Calculations on a Va_Sn^0 center in vacancy-ordered double perovskite cesium hexachlorostannate (36-atom cell, from the pure elements) with PBE yield a formation enthalpy of 6.81 eV.

Calculations on a Ni_Pd^0 center in NiPd (space group R-3m) (32-atom cell, Ni-rich) with PBE yield a formation enthalpy of 0.14 eV.

With r2SCAN, we obtain for a Va_Se^0 center (next to 1 Hf and 2 Sn) in Sn2HfSe6 (space group C2/m) (27-atom cell, from the pure elements) (remark: doubtful: it includes the strain energy of another functional's geometry) a formation enthalpy of 1.82 eV.

Calculations on a Si_Ti^0 center in C54 titanium disilicide (space group Fddd) (36-atom cell, Si-rich) with PBE yield a formation enthalpy of 2.58 eV.

With LDA, we obtain for a Mn_Mo^0 center in manganese molybdate (space group P2/c) (24-atom cell, from the pure elements) (remark: not the ground state; doubtful) a formation enthalpy of 1.58 eV.

Calculations on a Ta_i^0 center in tantalum pentoxide (space group Cm) (42-atom cell, Ta-rich) with rev-vdW-DF2 (remark: doubtful: it includes the strain energy of another functional's geometry) yield a formation enthalpy of 2.02 eV.

Calculations on a neutral Ga-on-In antisite in InGaAs2 (space group P3m1) (36-atom cell, from the pure elements) with r2SCAN (remark: doubtful: it includes the strain energy of another functional's geometry) yield a formation enthalpy of -0.24 eV.

Calculations on a neutral H interstitial in GeSi11 (space group Pmm2) (24-atom cell, Si-rich) with SCAN (remark: doubtful: it includes the strain energy of another functional's geometry) yield a formation enthalpy of 1.48 eV.

With r2SCAN, we obtain for a H_i^0 center in CuAl (space group P4/mmm) (32-atom cell, Al-rich) a formation enthalpy of 1.21 eV.

With SevenNet-l3i5 (machine-learned potential), we obtain for a neutral Ag-on-Au antisite in AuAg3 (space group Cmmm) (32-atom cell, Au-rich) a formation enthalpy of 0.18 eV.

Calculations on a Va_Sn^0 center in kesterite-type CZTS (32-atom cell, from the pure elements) with AM05 (remark: doubtful: it includes the strain energy of another functional's geometry) yield a formation enthalpy of 3.32 eV.

Calculations on a Va_S^0 center in MoTaS2Te2 (space group P-6m2) (24-atom cell, from the pure elements) with r²SCAN+rVV10 (remark: doubtful: it includes the strain energy of another functional's geometry) yield a formation enthalpy of 3.20 eV.

With r2SCAN, we obtain for a Va_Zr^0 center (6-fold site) in Al2Ta3Zr3C4 (space group P-3m1) (36-atom cell, from the pure elements) a formation enthalpy of 5.94 eV.

With PBE, we obtain for an As_P^0 center in Ga4As3P (space group P-43m) (32-atom cell, from the pure elements) a formation enthalpy of 0.10 eV.

With PBE, we obtain for a Va_Si^0 center in zinc metasilicate (space group C2/m) (30-atom cell, from the pure elements) a formation enthalpy of 12.77 eV.

With SevenNet-0 (machine-learned potential), we obtain for a Va_N^0 center in sinoite (disilicon dinitride oxide) (30-atom cell, from the pure elements) a formation enthalpy of 5.20 eV.

Calculations on a Va_S^0 center (site 2 of 3) in MoSTe (space group Cm) (27-atom cell, from the pure elements) with rVV10 yield a formation enthalpy of 2.99 eV.

With r²SCAN+rVV10, we obtain for a Va_Mo^0 center in epsilon-molybdenum trioxide (32-atom cell, O-rich) a formation enthalpy of 3.15 eV.

Calculations on an O_i^0 center in lithium disilicate (space group Ccc2) (36-atom cell, from the pure elements) with SevenNet-0 (machine-learned potential) yield a formation enthalpy of 1.84 eV.

Calculations on a neutral Na-on-S antisite (site 1 of 2) in KNa5S6 (space group Amm2) (36-atom cell, from the pure elements) with WC (remark: doubtful: it includes the strain energy of another functional's geometry) yield a formation enthalpy of 0.12 eV.

Calculations on a P_Ga^0 center in GaIn3P3As (space group R3m) (32-atom cell, from the pure elements) with PET-OMat-S (machine-learned potential) yield a formation enthalpy of 1.96 eV.

Calculations on a Pd_Se^0 center in Pd3LaSe4 (space group Pm-3n) (32-atom cell, from the pure elements) with MACE-MPA-0 (machine-learned potential) yield a formation enthalpy of 2.02 eV.

With r²SCAN+D3(BJ), we obtain for a Va_Se^0 center in tetradymite-type Sb2SeTe2 (35-atom cell, from the pure elements) (remark: doubtful: it includes the strain energy of another functional's geometry) a formation enthalpy of 2.03 eV.

With PBEsol, we obtain for a neutral B interstitial in FeN (space group I-4m2) (under +2.4% of biaxial strain in the (001) plane, 32-atom cell, Fe-rich) a formation enthalpy of 0.11 eV.

With r²SCAN+SOC, we obtain for an Ag_Pt^0 center in Cu3AgPt (space group R3m) (35-atom cell, from the pure elements) (remark: doubtful: it includes the strain energy of another functional's geometry) a formation enthalpy of 0.62 eV.

Calculations on a Va_Se^0 center (site 2 of 3) in MoWSSe3 (space group P3m1) (24-atom cell, from the pure elements) with r²SCAN+D3(BJ) yield a formation enthalpy of 3.15 eV.

With PET-OMat-S (machine-learned potential), we obtain for a neutral Zr vacancy in HfZrSe2Te2 (space group P2/m) (24-atom cell, from the pure elements) (remark: doubtful: it includes the strain energy of another functional's geometry) a formation enthalpy of 4.88 eV.

Calculations on a Va_Ru^0 center (site 3 of 3) in PtRu5 (space group P-6m2) (under +1.5% of biaxial strain in the (0001) plane, 24-atom cell, Ru-rich) with r²SCAN+SOC (remark: doubtful: it includes the strain energy of another functional's geometry) yield a formation enthalpy of 3.32 eV.

Calculations on a Ga_Sb^0 center (next to 6 Li and 5 Zn) in GaZn2Li2Sb (space group Pm) (36-atom cell, from the pure elements) with MACE-MPA-0 (machine-learned potential) yield a formation enthalpy of 0.29 eV.

With MACE-MPA-0 (machine-learned potential), we obtain for a Va_O^0 center (site 4 of 4) in SnGe2SiO8 (space group P2) (24-atom cell, from the pure elements) a formation enthalpy of 4.06 eV.

Calculations on a Va_Si^0 center (next to 4 C) in Si5C3 (space group P1) (32-atom cell, C-rich) with LDA (remark: doubtful: it includes the strain energy of another functional's geometry) yield a formation enthalpy of 4.80 eV.

With AM05, we obtain for a Va_Ru^0 center in ruthenium diboride (space group Pmmn) (24-atom cell, B-rich) (remark: doubtful: it includes the strain energy of another functional's geometry) a formation enthalpy of 3.68 eV.